Simulation summary

HISS run on near-interface Al dangling bond back-bonded to three N for Si3N4 on polar Al0.25Ga0.75N faces, 0.7 Å into the Al0.25Ga0.75N from interface 1, the metal face, (0001), of Al0.25Ga0.75N against Si3N4, total charge 0, reaction: Al-H + HF → Al-F + H2 (remark: one path at one site in one model; not checked against measurements) finished: reaction energy from isolated reactants to isolated products = -1.82 eV
DFT-r2SCAN run on threefold-coordinated Ga atom with one dangling bond and three As neighbours, near the interface between HfO2 and GaAs(110), 1.0 Å into the GaAs from interface 2, the lower (110) face of GaAs against HfO2, total charge 0, reaction: Ga• + H2 → Ga-H + H (remark: one path at one site in one model; not checked against measurements) finished: reaction energy from isolated reactants to isolated products = 1.57 eV
DFT-r2SCAN run on threefold-coordinated Si with a dangling bond and three Si neighbours near the interface of SiO2 with Si0.75Ge0.25(001) pseudomorphically strained to Si, 0.8 Å into the Si0.75Ge0.25 from interface 2, total charge 0, reaction: Si• + HF → Si-F + H (remark: one path at one site in one model; not checked against measurements) finished: reaction energy from isolated reactants to isolated products = 0.35 eV
DFT-HSE06 run on silicon dangling bond back-bonded to three silicon atoms near the interface of HfO2 with Si(001), 0.7 Å into the Si from interface 2, the lower (001) face of Si against HfO2, total charge 0, reaction: Si• + HF → Si-F + H (remark: one path at one site in one model; a carrier stays in the bands, so the reacting atoms have another charge; not checked against measurements) finished: reaction energy from isolated reactants to isolated products = -0.08 eV
LC-ωPBE run on Si DB with Si_2O backbonding near the interface of HfO2/SiO2/Si(001), 0.5 Å into the Si from interface 4, the lower (001) face of Si against SiO2, total charge 0, reaction: Si• + H2 → Si-H + H (remark: one path at one site in one model; the same calculation in HSE06 missed its lab check) finished: reaction energy from isolated reactants to isolated products = 0.79 eV
DFT-HSE06 run on In dangling bond with two As and one O back bonds near the interface between HfO2 and In-terminated InAs(001), 0.3 Å into the InAs from interface 1, the upper cation-terminated (001) face of InAs against HfO2, total charge 0, reaction: In• + HCl → In-Cl + H (remark: one path at one site in one model; an end point may not be fully relaxed; not checked against measurements) finished: reaction energy from isolated reactants to isolated products = 1.22 eV
DFT-r2SCAN run on Si dangling bond back-bonded to three O atoms near the interface of SiO2 on Si0.5Ge0.5(001) strained to Si, 3.6 Å into the amorphous SiO2 from interface 2, total charge 0, reaction: Si• + HF → Si-F + H (remark: one path at one site in one model; not checked against measurements) finished: reaction energy from isolated reactants to isolated products = -1.05 eV
HISS run on Si dangling bond bonded to two Si atoms and one Ge atom near the interface of a HfO2/SiO2 gate stack on strained Si0.75Ge0.25(001), Si0.75Ge0.25 at the in-plane lattice constant of Si, 0.4 Å into the Si0.75Ge0.25 from interface 1, the upper (001) face of Si0.75Ge0.25 against SiO2, total charge 0, reaction: Si• + H2 → Si-H + H (remark: one path at one site in one model; the same calculation in HSE06 missed its lab check) finished: reaction energy from isolated reactants to isolated products = 1.00 eV